Computed values

compound & space group & theory & result \\
\hline
Ba$_{2}$GeSe$_{2}$S$_{2}$ & #11 & r2SCAN+rVV10 & m*$_{DOS}$ (electrons) 0.68 m₀; effective density of states in the conduction band at 300 K 1.4e+19 per cm³; energy separation to the next conduction band 0.53 eV; m$_{h}$ 0.88 m₀; m$_{h}$* (DOS) 1.3 m₀; effective DOS N$_{v}$ (T = 300 K) 3.6e+19 per cm³ \\
cadmium hexafluorozirconate (CdZrF$_{6}$) & #225 & DFT (r2SCAN) & m*$_{DOS}$ (electrons) 0.70 m₀; effective density of states in the conduction band at 300 K 1.5e+19 per cm³; energy separation to the next conduction band 0.57 eV; m$_{h}$ 1.2 m₀; m$_{h}$* (DOS) 11 m₀; effective DOS N$_{v}$ (T = 300 K) 9.6e+20 per cm³ \\
cobalt(III) oxide (Co$_{2}$O$_{3}$) & #60 & r2SCAN+U & m*$_{DOS}$ (electrons) 5.5 m₀; effective density of states in the conduction band at 300 K 3.2e+20 per cm³; energy separation to the next conduction band 0.00 eV; m$_{h}$ 4.3 m₀; m$_{h}$* (DOS) 11 m₀; effective DOS N$_{v}$ (T = 300 K) 9.1e+20 per cm³ \\
Na$_{2}$(HF$_{2}$)F$_{2}$ & #10 & DFT (r2SCAN) & m*$_{DOS}$ (electrons) 7.3 m₀; effective density of states in the conduction band at 300 K 4.9e+20 per cm³; m$_{h}$ 14 m₀; m$_{h}$* (DOS) 11 m₀; effective DOS N$_{v}$ (T = 300 K) 9.7e+20 per cm³; VB1–VB2 splitting in the spin channel of the VBM 0.00 eV \\